First-principles data

Q: What does RPBE//rev-vdW-DF2 give for the reaction Rh(EtCp)* → Rh(cyclo[C(CHCH3)CHCHCHCH])* + H* on Rh(211) (remark: this method puts whole depositions too far uphill)?
A: The reaction energy with each species adsorbed separately is -0.13 eV.

Q: What does RPBE//rev-vdW-DF2 give for the reaction SiCl2F* → SiCl2* + F* on Ru/Si-terminated CsCl-type RuSi(110) (remark: not checked against measurements)?
A: The reaction energy with each species adsorbed separately is 0.58 eV.

Task: estimate the r2SCAN+rVV10//rev-vdW-DF2 result for splitting of Si(CH3)2* into co-products SiCH3* and CH3* on the (110) face of molybdenum (remark: not checked against measurements).
Answer: reaction energy with each species adsorbed separately -0.99 eV

Task: estimate the r2SCAN+rVV10//rev-vdW-DF2 result for the surface reaction NH3_ads → NH2_ads + H_ads on CoSi(100), Co/Si termination (remark: not checked against measurements; the energy of spin polarization is rev-vdW-DF2's; the slab's lower magnetic state isn't used).
Answer: reaction energy with each species adsorbed separately 0.05 eV

Q: What does RPBE//r2SCAN+rVV10 give for the reaction Al (second layer) + Si (top layer) → Al (top layer) + Si (second layer) (direct exchange between the top two layers; the two bonded atoms swap places directly, with no adatom or vacancy to help) on clean Si(001)-2×1, strained by −1.5% in its plane (2.29 nm² cell) (remark: not checked against measurements; the reference surface relaxed to a lower form)?
A: The ΔrE is -0.38 eV and the reaction energy to the product, at the best site found is -0.48 eV.

Q: What does RPBE//rev-vdW-DF2 give for the surface reaction Al(N(CH3)2)Br2(ads) → Al(N(CH3)2)Br(ads) + Br(ads) on aluminum-terminated Al3Ti(110) (remark: this method puts whole depositions too far uphill)?
A: The reaction energy with each species adsorbed separately is -0.01 eV.

Task: estimate the optB88-vdW//rev-vdW-DF2 result for splitting of CH3C(CH2)NC(CH3)N* into co-products CH3C(CH2)N* and CH3CN* on the (111) face of copper (remark: not checked against measurements).
Answer: reaction energy with each species adsorbed separately 0.71 eV

Q: What does rev-vdW-DF2 give for the reaction Co(tmeda)(CH3)Cl* → Co(tmeda)Cl* + CH3* on Al/Co-terminated CoAl(110) (tmeda: tetramethylethylenediamine) (remark: this method puts whole depositions too far uphill)?
A: The reaction energy with each species adsorbed separately is -0.77 eV.

Task: estimate the optB88-vdW//r2SCAN+rVV10 result for the reaction Ru(tmm)(CO)3 → Ru(tmm)(CO)2* + CO (Ru(tmm)(CO)3 = tricarbonyl(trimethylenemethane)ruthenium) at a full inhibitor layer of aniline (bound by aniline + OH* → C6H6N* + H2O; 4.2 per nm²), less one molecule per cell, on amorphous HfO2 with 6.7 OH per nm² (1.19 nm² cell) (remark: not checked against measurements; one patch of a glass that a learned potential made).
Answer: ΔEr for non-interacting reactants going to non-interacting products 1.47 eV

Task: estimate the optB88-vdW//rev-vdW-DF2 result for the reaction Ti(cyclo[CCHCHCHCHCH])(C6H6)* → Ti(C6H6)* + cyclo[CCHCHCHCHCH]* on Al-terminated γ-TiAl(110) (remark: this method puts whole depositions too far uphill).
Answer: reaction energy with each species adsorbed separately -0.17 eV

Q: What does r2SCAN+rVV10//rev-vdW-DF2 give for Ti(HI)NI3* dissociation into TiNI3* and HI* on the N/Ti-terminated TiN(100) surface (remark: this method puts whole depositions too far uphill)?
A: The reaction energy with each species adsorbed separately is -0.13 eV.

Q: What does r2SCAN+rVV10 give for the reaction O-[C3H9Si]* + Ru(EtCp)2 → O-Ru(EtCp)* + [C3H9Si]EtCp (Ru(EtCp)2 = bis(ethylcyclopentadienyl)ruthenium) at a full inhibitor layer of (dimethylamino)trimethylsilane (bound by SiMe3(NMe2) + H* → SiC3H9* + C2H7N; 3.4 per nm²) on amorphous TiO2 with 4.1 OH/nm² (A = 1.46 nm² per cell) (remark: not checked against measurements; one patch of a glass that a learned potential made)?
A: The reaction energy from the separated reactants to the adsorbed products is 2.52 eV and the ΔEr for non-interacting reactants going to non-interacting products is 3.53 eV.

Task: estimate the optB88-vdW//r2SCAN+rVV10 result for the reaction SiH2I2 → SiH2I* + I* on a-Si3N4 with an areal density of 4.3 per nm² for NH2 and 4.3 per nm² for NH (A = 1.16 nm² per cell) (remark: not checked against measurements; its edge-sharing tetrahedra may be unusually reactive; one patch of a glass that a learned potential made; the slab has a lower form).
Answer: reaction energy from the separated reactants to the adsorbed products -1.01 eV

Task: estimate the optB88-vdW//rev-vdW-DF2 result for the surface reaction Al(C2H5)2Br_ads → Al(C2H5)2_ads + Br_ads on Al3Sc(111), Al/Sc termination (remark: this method puts whole depositions too far uphill).
Answer: reaction energy with each species adsorbed separately -0.11 eV

Task: estimate the optB88-vdW//r2SCAN+rVV10 result for the reaction [C4H9O3P]H* + MoO2Cl2 → [C4H9O3P]MoO2Cl* + HCl at a full inhibitor layer of butylphosphonic acid (bound by BuPO3H2 + OH* → PC4H10O3* + H2O; 3.4 per nm²) on amorphous SiO2 with 4.1 OH per nm² (1.45 nm² cell) (remark: not checked against measurements; a chelated product may be lower; one patch of a glass that a learned potential made; the slab has a lower form).
Answer: reaction energy from the separated reactants to the adsorbed products -0.55 eV and ΔEr for non-interacting reactants going to non-interacting products -0.39 eV

Q: What does rev-vdW-DF2 give for the reaction star-C4* → CCC* + C* on Al/Ni-terminated NiAl(110) (star-C4: three bare carbon atoms around a fourth) (remark: not checked against measurements)?
A: The reaction energy with each species adsorbed separately is -1.21 eV.